Calculated properties

Formula, Space group, System, Functional, Remark, PL band width W(0 K) for hole capture by the -2 state [eV]
monoclinic hafnium oxide, P21/c, "Pb on the Hf site, net spin moment: 1 μB for charge -1, 0 μB for charge -2", DD-r2SCAN, one charge is never the lowest (negative U); the host also self-traps holes; such values missed their lab check, 0.56